Task: estimate the r2SCAN ΔSCF result for a Zn atom (neighbours O at 1.91, 1.94 and 1.98 Å; H at 1.71 Å; nearest metal Zn at 2.87 Å; 1.71 Å from the defect) at interstitial H (charge -1; as H on metal; nearest metals Zn at 1.7 Å, In at 1.9 Å, Zn at 2.7 Å, In at 2.9 Å and Ga at 3.3 Å) in amorphous InGaZnO4 (remark: not checked against measurements; a learned potential made the glass; usually not the lowest form at this charge; includes a lasting rearrangement of the glass; without the cell's charged background, about 0.2 eV higher per unit of positive charge).
Answer: Zn 2p XPS binding energy shift vs. the mean over Zn atoms in the defect-free film 0.15 eV

Task: estimate the HSE06 ΔSCF on r2SCAN geometries result for S on O's site next to a vacancy of Zn in wurtzite ZnO [P63mc] (charge -2, atom: Zn with 3 O at 1.98 to 1.99 Å and 1 S at 2.24 Å, 2.2 Å from the defect) (remark: such values missed their lab check, which had only other elements).
Answer: ΔBE(Zn 2p) vs. defect-free bulk -0.73 eV

Q: What does HSE06 ΔSCF on r2SCAN geometries give for a Zn atom (neighbours O at 1.95, 1.97, 1.97 and 2.02 Å; nearest metal Ga at 2.94 Å) in amorphous In-Ga-Zn oxide (In:Ga:Zn = 2:2:1) (defect-free, quenched sample 7) (remark: not checked against measurements; a learned potential made the glass)?
A: The Zn 2p XPS binding energy shift vs. the mean over Zn atoms in the defect-free film is -0.06 eV.

Task: estimate the LAK ΔSCF on r2SCAN geometries result for a Zn atom (with a share of the trapped electrons; neighbours O at 1.92, 1.96 and 1.98 Å; nearest metal Ga at 2.41 Å; 2.19 Å from the defect) at interstitial H (charge -1; as a hydroxyl; nearest metals Zn at 2.2 Å, Zn at 2.4 Å, Zn at 2.4 Å, Ga at 2.6 Å and In at 2.9 Å) in a-In–Ga–Zn–O with cation ratio In:Ga:Zn = 1:1:4 (remark: not checked against measurements; a learned potential made the glass; it may ionize in a larger cell; metals trap two of the electrons, and in HSE06 such forms are almost never as stable as charge +1; without the cell's charged background, about 0.2 eV higher per unit of positive charge).
Answer: Zn 2p XPS binding energy shift vs. the mean over Zn atoms in the defect-free film -0.72 eV

Q: What does HSE06 ΔSCF on r2SCAN geometries give for a Zn atom (neighbours O at 1.92, 1.96 and 1.98 Å; H at 1.76 Å; nearest metal Ga at 2.96 Å; 1.76 Å from the defect) at interstitial H (charge -1; as H on metal; nearest metals Zn at 1.8 Å, In at 1.8 Å, Ga at 2.6 Å, Zn at 2.9 Å and Zn at 3.0 Å) in a-In–Ga–Zn–O with cation ratio In:Ga:Zn = 1:3:2 (remark: not checked against measurements; a learned potential made the glass; usually not the lowest form at this charge; without the cell's charged background, about 0.2 eV higher per unit of positive charge)?
A: The Zn 2p XPS binding energy shift vs. the mean over Zn atoms in the defect-free film is -0.22 eV.

Q: What does r2SCAN ΔSCF on HSE06 geometries give for a Zn atom (bonded to 5 O at 1.98 to 2.30 Å; 2.7 Å from the defect's centre; 0.2 Å into the amorphous InGaZnO4 from the interface) at an O vacancy with added F (charge +1; 2.1 Å into the amorphous SiO2 from the interface) in a stack of a-SiO$_2$ on a-InGaZnO$_4$ (remark: atoms' shifts narrowly missed their lab check; one small model of the interface; includes a wider rearrangement of the stack; atoms move off their sites)?
A: The defect-induced shift in the Zn 2p binding energy of the same atom is 0.58 eV.

Q: What does LAK ΔSCF on r2SCAN geometries give for a Zn atom (neighbours O at 1.92 and 1.93 Å; H at 1.64 and 1.65 Å; nearest metal In at 2.85 Å; 1.54 Å from the defect) at an O vacancy holding two H (charge 0; as two H on metals; the missing O was bonded to 1 In, 1 Ga and 1 Zn; nearest metals Zn at 1.5 Å, Ga at 2.0 Å, In at 2.2 Å, Ga at 2.8 Å and Zn at 3.7 Å) in a-In–Ga–Zn–O with cation ratio In:Ga:Zn = 2:1:1 (remark: not checked against measurements; a learned potential made the glass)?
A: The Zn 2p XPS binding energy shift vs. the mean over Zn atoms in the defect-free film is 0.31 eV.

Q: What does r2SCAN ΔSCF give for a Zn atom (with a share of the trapped electrons; neighbours O at 1.94, 1.99 and 2.17 Å; nearest metal In at 2.54 Å; 3.84 Å from the defect) at interstitial H (charge -1; as a hydroxyl; nearest metals Zn at 2.4 Å, In at 2.5 Å, Zn at 2.7 Å, Zn at 2.7 Å and In at 2.9 Å) in a-In–Ga–Zn–O with cation ratio In:Ga:Zn = 2:1:2 (remark: not checked against measurements; a learned potential made the glass; metals trap two of the electrons, and in HSE06 such forms are almost never as stable as charge +1; includes a lasting rearrangement of the glass; without the cell's charged background, about 0.2 eV higher per unit of positive charge)?
A: The Zn 2p XPS binding energy shift vs. the mean over Zn atoms in the defect-free film is -0.08 eV.

Q: What does HSE06 ΔSCF on r2SCAN geometries give for a Zn atom (neighbours O at 2.04, 2.07, 2.23, 2.29 and 2.39 Å; H at 1.71 Å; nearest metal Zn at 2.74 Å; 1.71 Å from the defect) at an O vacancy holding two H (charge 0; as two H on metals; the missing O was bonded to 2 In and 2 Zn; nearest metals Zn at 1.9 Å, In at 2.1 Å, In at 2.2 Å, Zn at 3.0 Å and Zn at 3.3 Å) in amorphous indium-zinc oxide (1:2 In:Zn) (remark: not checked against measurements; a learned potential made the glass)?
A: The Zn 2p XPS binding energy shift vs. the mean over Zn atoms in the defect-free film is -0.29 eV.

Q: What does r2SCAN ΔSCF give for N$_{Si}$-Zn$_{Si}$ in Si (charge -1, atom: Zn with 3 Si at 2.34 Å and 1 N at 2.90 Å, part of the defect) (remark: such values missed their lab check, which had only other elements; one k-point can split like atoms by about 0.3 eV)?
A: The Zn 2p core-level binding energy shift relative to substitutional Zn on the Si site in charge state -2 is 0.90 eV, the initial-state contribution to the Zn 2p core-level shift relative to substitutional Zn on the Si site in charge state -2 is 0.39 eV and the final-state screening term in ΔE$_B$(Zn 2p) relative to Zn_Si(q = -2) is 0.51 eV.

Task: estimate the r2SCAN ΔSCF result for a Zn atom (with a share of the trapped electrons; neighbours O at 1.93, 2.05 and 2.25 Å; nearest metal Ga at 2.41 Å; 4.02 Å from the defect) at interstitial H (charge -1; as a hydroxyl; nearest metals Zn at 2.3 Å, Zn at 2.3 Å, Ga at 2.5 Å, Ga at 2.8 Å and In at 3.0 Å) in a-In–Ga–Zn–O with cation ratio In:Ga:Zn = 1:1:2 (remark: not checked against measurements; a learned potential made the glass; metals trap two of the electrons, and in HSE06 such forms are almost never as stable as charge +1; without the cell's charged background, about 0.2 eV higher per unit of positive charge).
Answer: Zn 2p XPS binding energy shift vs. the mean over Zn atoms in the defect-free film 0.31 eV

Task: estimate the r2SCAN ΔSCF result for a Zn atom (neighbours O at 1.90, 1.95, 2.06 and 2.08 Å; nearest metal Ga at 2.73 Å) in amorphous In-Ga-Zn oxide (In:Ga:Zn = 1:2:1) (defect-free, quenched sample 4) (remark: not checked against measurements; a learned potential made the glass).
Answer: Zn 2p XPS binding energy shift vs. the mean over Zn atoms in the defect-free film 0.16 eV